Calculated properties

At the rev-vdW-DF2//r²SCAN+rVV10 level, the reaction O-H* + SiH2(NEt2)2 → O-SiH2(NEt2)* + HNEt2 (first ligand exchange) on hydroxylated wurtzite ZnO (10-10) with terminal OH, bridging OH and H₂O densities of 3.0, 3.0 and 3.0 nm⁻² respectively (in-plane supercell area 1.34 nm²) (remark: r2SCAN+rVV10 missed its lab check on barriers; a higher saddle may lie on the way; a lower path may exist; crowded by its periodic images; the by-product is still bonded) shows a reverse barrier (largest rise from a minimum to a saddle) of 0.12 eV.
At the optB88-vdW//rev-vdW-DF2 level, atomic Cl adsorbed on Ni/Si-terminated NiSi(111) precovered with 0.6 iPr-dad per nm² (1.54 nm² cell, iPr-dad: 1,4-diisopropyl-1,4-diazabutadiene) (remark: the same calculation in rev-vdW-DF2 missed its lab check on clean surfaces) shows an adsorption energy (negative if bound) of -3.89 eV.
According to r²SCAN on r²SCAN+rVV10 geometries, a surface N atom (bonded to H and Si, and to Al of the adsorbate; 0.1 Å below the adsorbate-free surface's top heavy atom) beside the adsorbed product of the step N-H* + AlMe2(OiPr) → N-AlMe(OiPr)* + CH4 on α-cristobalite-type SiO₂(101) with a surface NH₂ concentration of 4.9 × 10¹⁸ m⁻² (surface coverage 0.61 nm⁻²) (remark: one of several forms of this termination; the surface is metastable, as it has a lower form; the product may have lower forms) has a Bader charge of N (ground state) of -1.95 e and a Bader charge of N (with the core hole, counting its charge) of -1.51 e.
According to PBEsol on r²SCAN geometries, Be migration by the interstitial mechanism in TiSi2 in Fddd (axes a < b < c) (remark: not checked against measurements) has a migration barrier (along [110]) of 1.46 eV, a migration barrier (in all three dimensions) of 1.62 eV and a solution energy at the highest saddle (against bulk Be) of 2.45 eV.
According to r²SCAN + one-dimensional multiphonon theory with HSE06 coupling, Zr on Mg's site in MgO in Fm-3m (net spin 1 μB at charge +1 and 2 μB at charge 0) (remark: from an extrapolated curve; other routes probably dominate; such values missed their lab check badly, and real capture can be far faster) has a direct multiphonon capture cross-section at 300 K (electron capture at charge +1) of 2.2e-19 cm².
According to B3LYP-D4/C-PCM, the aqueous cleavage of the Si-O bond of Si(OSiH3)3-OSiH3 (a cluster model of SiO2) by water (helped by NH3) (3 further explicit waters, etchant at 1 mol/L, associative path) (remark: this method missed its lab check) has a Gibbs energy rise at 25 °C (between the two points that set ωB97M-V's barrier) of 72.5 kJ/mol.
At the HSE06 level, a pair made of fluorine replacing nitrogen and arsenic replacing nitrogen in α-GaN (charge +1, spin 1/2, about C1 symmetry, nucleus: Ga with 4 N at 1.94 to 1.96 Å, 3.15 Å from the atom with the most spin) (remark: this charge is never the stable one; the isotropic part lacks core polarization) shows a principal ⁶⁹Ga hyperfine value (smallest in size) of 41.6 MHz, a principal ⁶⁹Ga hyperfine value (middle in size) of 42.2 MHz and a principal ⁶⁹Ga hyperfine value (largest in size) of 51.2 MHz.
According to r²SCAN with HSE06 band edges, rhenium replacing zinc in Mg1 Se8 Zn7 in F-43m (ordered alloy, Wyckoff 4b, NN: 4 Se, d_avg = 2.47 Å, Δμ(Re) = 0 eV, Δμ(Zn) = 0 eV vs. elements) (remark: not checked against measurements) has a formation energy with Fermi level at valence band top (charge +2) of 2.45 eV, a formation energy with Fermi level at valence band top (charge +1) of 3.08 eV, a formation energy with Fermi level at valence band top (charge 0) of 4.76 eV, a formation energy with Fermi level at valence band top (charge -1) of 7.76 eV and a formation energy with Fermi level in mid gap of 4.33 eV.